According to DFT-PBE, Si2GeN4 (space group P21/m) has a closest atom–atom distance of 1.740 Å.

At the DFT-r2SCAN level, InN2Sc (space group C2/m) shows a closest atom–atom distance of 2.241 Å.

According to DFT-r2SCAN, NiPdSi2 (space group P21) has a closest atom–atom distance of 2.381 Å.

According to DFT-r2SCAN, NbVO5 (space group Cm) has a closest atom–atom distance of 1.583 Å.

At the DFT-PBEsol level, double perovskite La2MgO6Ti shows a closest atom–atom distance of 1.952 Å.

According to DFT-PBEsol, Ge6PbSi4Sn (space group Cm) has a closest atom–atom distance of 2.388 Å.

At the DFT-PBEsol level, B2CoNi (space group C2/m) shows a closest atom–atom distance of 1.794 Å.

At the DFT-PBE level, F2HNa3 (space group C2/m) shows a closest atom–atom distance of 2.345 Å.

At the DFT (LDA) level, FeS4Ti2 (space group C2/m) shows a closest atom–atom distance of 2.230 Å.

According to DFT-PBE, W2MoGe3Si3 (space group Cm) has a closest atom–atom distance of 2.579 Å.

According to DFT-PBEsol, Pb4Se3Te (space group C2/m) has a closest atom–atom distance of 3.054 Å.

At the DFT-PBEsol level, SeTe (space group C2) shows a closest atom–atom distance of 2.664 Å.

According to DFT-PBEsol, LaO3Y (space group P2_1/m) has a closest atom–atom distance of 2.215 Å.

At the DFT-PBE level, CO4Si (space group Cc) shows a closest atom–atom distance of 1.377 Å.

At the DFT-PBEsol level, CSi (space group Cm) shows a closest atom–atom distance of 1.526 Å.

At the DFT (LDA) level, a (100)-oriented HInO2 surface (space group Pmn2_1) (6.5 Å thick) (remark: doubtful) shows a closest atom–atom distance of 1.117 Å.

At the DFT-PBEsol level, Ge2Sc2Se2Te3 (space group Cm) shows a closest atom–atom distance of 2.608 Å.

At the DFT-PBE level, ReSi4Ta (space group C2/m) shows a closest atom–atom distance of 2.635 Å.

According to DFT-PBEsol, CoRu3 (space group C2/m) has a closest atom–atom distance of 2.538 Å.

At the DFT-PBE level, NbO7ScY2 (space group Cm) shows a closest atom–atom distance of 1.827 Å.

According to DFT-PBEsol, Ag2InSn (space group P21/m) has a closest atom–atom distance of 2.874 Å.

At the DFT-r2SCAN level, Rh2Ru5 (space group C2/m) shows a closest atom–atom distance of 2.631 Å.

According to DFT-PBE, B2CoFe (space group P2_1/m) has a closest atom–atom distance of 1.810 Å.

According to DFT-PBE, As3Hg2I (space group C2/c) has a closest atom–atom distance of 2.467 Å.